At the r2SCAN level, Zr3Ga5 (Pmmm) (on the lattice of Ti3Ga5) shows a density of states within about 0.2 eV of the Fermi level of 0.358 states/eV per atom.
At the PBEsol+SOC level, Gd₃ScO (Pm3̄m) (P = 3 GPa) (remark: not the ground state) shows a density of states within about 0.2 eV of the Fermi level of 0.970 states/eV per atom, a largest spin moment on one atom of 6.807 μB and a largest orbital moment on one atom, in size of 0.050 μB.